{"compound": "Pt2Si", "space_group": "I4/mmm", "system": "off-center O on Pt's site", "method": "RPBE + defect scattering theory", "remark": "not checked against measurements; spin-orbit coupling would change it", "Tr(Δρ_0)/(3c) (c → 0) [μΩ cm per at.%]": 12.2}
{"compound": "the reaction TiBr* → Ti* + Br* on Al-terminated Al3Ti(110)", "method": "rev-vdW-DF2", "remark": "this method puts whole depositions too far uphill; the program warned about an electronic state", "energy of reaction with all species adsorbed separately [eV]": 0.86}
{"compound": "amorphous HfO2 with 6.7×10¹⁴ OH/cm²", "system": "reaction [I]* + HfCl4 → Cl* + [I]HfCl3* at a full inhibitor layer of iodoethane (bound by EtI → C2H5* + I*; 1.7 per nm²), less one molecule per cell,, A = 1.19 nm² per cell", "method": "optB88-vdW//r²SCAN+rVV10", "remark": "not checked against measurements; in the adsorbed product the ligand only bridges to the surface; one patch of a glass that a learned potential made", "E(adsorbed products) − E(separated reactants) [eV]": -1.73}
{"compound": "cubic diamond (carbon)", "system": "B_{i}, q = +1, no scattering by free electrons or holes", "method": "HSE06 (partly with r²SCAN force constants) + T-matrix and Boltzmann transport", "remark": "the same calculation in r2SCAN missed its lab check on dopants that give free carriers; rough, as it's largely extrapolated to long waves; from a small supercell, whose images affect the defect strongly", "phonon heat conductivity for 1 × 10²¹ defects per cubic centimeter at 300 K [W/(m K)]": 203}